DFT results

* monoclinic RhNiBO5 (1 1 0) in Cc, no. 9, terminated by Ni over O, from the bulk band edges: DFT (r2SCAN) electron affinity 6.56 eV
* trigonal BaB12H12 (10-10) in P31c, no. 159, terminated by H (out of BH2) over a half layer of H, BH (out of BH2) and BH, from the bulk band edges: hybrid DFT (HSE06) electron affinity 1.44 eV
* Ba2Ag2NiO2Se2 in I4/mmm, (103) surface, ending in BaAg over OSe2, from the bulk band edges: DFT (r2SCAN) electron affinity 3.05 eV
* tetragonal BiGaPt2Zr2 (1 0 1) in I-42d, no. 122, terminated by a half layer of Pt over ZrBi, from the bulk band edges: DFT (r2SCAN) electron affinity 3.24 eV
* Ruddlesden–Popper TiPrNaO4 (1 0 1), terminated by O over Pr, from the bulk band edges: DFT (r2SCAN) (remark: 4f levels left out) electron affinity 2.19 eV
* tetragonal AlInAu2Te4 (1 0 2) in I-4, no. 82, terminated by Te over Au2InAlTe3, from the bulk band edges: r²SCAN+rVV10 electron affinity 4.77 eV
* monoclinic HgCN2 (0 1 1) in P2_1/c, no. 14, terminated by Hg over N, C and N, from the bulk band edges: hybrid DFT (HSE06) electron affinity 3.15 eV
* Ca2Co3O8 in P-1, (001) surface, ending in Ca over 4 O, from the bulk band edges: hybrid DFT (HSE06) electron affinity 1.16 eV
* rhombohedral MnCN2 (01-12) in R-3m, no. 166, terminated by N over MnC, from the bulk band edges: hybrid DFT (HSE06) electron affinity 1.94 eV
* Sc2MoO6 in P42/mnm, (110) surface, ending in O over 2 O, from the bulk band edges: DFT (r2SCAN) electron affinity 5.13 eV
* orthorhombic CuBaTe2O7 (0 1 0) in Ama2, no. 40, terminated by a half layer of O over O, from the bulk band edges: hybrid DFT (HSE06) electron affinity 5.08 eV
* tetragonal NbTbBa2O6 (1 0 0) in I4/m, no. 87, terminated by O over O and Ba2TbNbO2, from the bulk band edges: hybrid DFT (HSE06) (remark: 4f levels left out) electron affinity 2.17 eV
* monoclinic Sr2GeO4 (0 1 1) in P2_1/c, no. 14, terminated by O over O, O and Ge, from the bulk band edges: DFT (r2SCAN) electron affinity 2.06 eV
* cubic ZnCd7Te8 (1 1 0) in F-43m, no. 216, terminated by Te over Cd4Te2, from the bulk band edges: r²SCAN+rVV10 electron affinity 4.30 eV
* tetragonal HgAg2GeTe4 (1 1 2) in I-4, no. 82, terminated by Te over Ag2HgGe, from the bulk band edges: hybrid DFT (HSE06) electron affinity 5.49 eV
* orthorhombic BeCd2O3 (1 0 0) in Cmc2_1, no. 36, terminated by O over Cd, from the bulk band edges: DFT (r2SCAN) electron affinity 4.55 eV
* Ca3GeO in Pnma, (100) surface, ending in Ca over CaGeO, from the bulk band edges: DFT (r2SCAN) (remark: The ionisation energy lies outside the usual range, so it may be wrong) electron affinity 1.32 eV
* β-Zn2P2O7 (1 1 -1) in C2/m, no. 12, terminated by a half layer of O over a half layer of O and P, from the bulk band edges: hybrid DFT (HSE06) electron affinity 4.18 eV
* monoclinic MnPS3 (1 1 -2) in C2/m, no. 12, terminated by S (out of PS) over S, Mn, P (out of PS) and S, from the bulk band edges: r²SCAN+rVV10 electron affinity 3.99 eV
* tetragonal Ni2MgO4 (1 1 0) in I4_1/a, no. 88, terminated by O over Ni2O2, from the bulk band edges: DFT (r2SCAN) electron affinity 5.92 eV
* tetragonal MoCa6O8 (1 1 0) in I4/mmm, no. 139, terminated by O over Ca4O2, from the bulk band edges: r²SCAN+U electron affinity 1.45 eV
* tetragonal BeCdS2 (1 1 0) in I-42d, no. 122, terminated by S over CdBe, from the bulk band edges: hybrid DFT (HSE06) electron affinity 3.22 eV
* orthorhombic Mn2BaO3 (0 1 1) in Immm, no. 71, terminated by a half layer of Ba over O, from the bulk band edges: hybrid DFT (HSE06) electron affinity 0.14 eV
* orthorhombic perovskite CrYbO3 (0 1 0), terminated by O over Cr, from the bulk band edges: DFT (r2SCAN) electron affinity 5.03 eV
* LiTa3O8 in C2/c, (010) surface, ending in 2 O over 2 O and 2 Ta, from the bulk band edges: hybrid DFT (HSE06) electron affinity 5.30 eV
* orthorhombic BaF3 (0 0 1) in Pmmn, no. 59, terminated by 2 F over Ba, from the bulk band edges: DFT (r2SCAN) electron affinity 6.83 eV
* wurtzite MnSe (10-10), terminated by MnSe over MnSe, from the bulk band edges: DFT (r2SCAN) electron affinity 3.83 eV
* SrCaO2 in I41/amd, (100) surface, ending in SrCaO2 over SrCaO2, from the bulk band edges: DFT (r2SCAN) electron affinity 0.07 eV
* monoclinic Mn2O4B (1 2 -1) in P2_1/c, no. 14, terminated by O over O, O and 2 O, from the bulk band edges: hybrid DFT (HSE06) electron affinity 3.38 eV
* monoclinic SnB2S4 (0 1 0) in P2_1/c, no. 14, terminated by S over B, from the bulk band edges: DFT (r2SCAN) electron affinity 3.71 eV
* rhombohedral Ru3HfBa4O12 (10-11) in R-3m, no. 166, terminated by Hf over Ba, from the bulk band edges: hybrid DFT (HSE06) electron affinity 3.43 eV
* triclinic Nb2O5 (0 0 1) in P1, no. 1, terminated by 3 O over O, 3 O and 4 Nb, from the bulk band edges: DFT (r2SCAN) electron affinity 4.35 eV; vs observed: Nb2O5 (phase not stated): electron affinity = 4.25 eV (from conduction band minimum versus vacuum)